First-principles data

* SnPbSr2O6 (space group P4/mmm, #123): GGA-PBEsol a-axis length 4.147 Å, unit cell dimension c 8.307 Å, density 6.942 g/cm^3, average nearest-neighbor distance ⟨d_NN⟩ 2.218 Å
* FeGeSi (space group Ima2, #46): GGA-PBE formation enthalpy -0.14 eV atom⁻¹
* ordered Sc0.75In0.25N (space group C2/m, #12), (001) biaxial strain, ε = -1.5%: HSE theoretical electronic band gap 2.03 eV
* Ni3NaCs2F12 (space group C2/m, #12): PBE+U maximum site-projected spin moment 1.080 μB
* 3C-SiC (space group F-43m, #216): MACE-MPA-0 (machine-learned potential) energy per atom referenced to the Imm2 structure -645.7 meV atom⁻¹
* ordered Mn3Al0.5Ga0.5C (space group Fm-3m, #225): GGA-PBE electron spin polarization in an energy window around E_F -38.47 %, maximum site-projected spin moment 1.336 μB
* VCrCs2F10 (space group Pmc2_1, #26): PBE+U theoretical E_g sampled on the k-grid (possibly larger than the full-zone gap, set to 0 when less than 0.1 eV) 1.15 eV
* ordered Ge0.5Si0.5C (space group P6_3mc, #186): GGA-PBE lowest zone-center optical phonon frequency (negative if imaginary) 125.8 1/cm, one-third of the trace of the high-frequency dielectric tensor 7.549, directionally averaged long-wavelength refractive index 2.748, birefringence Δn (n_e − n_o) 0.073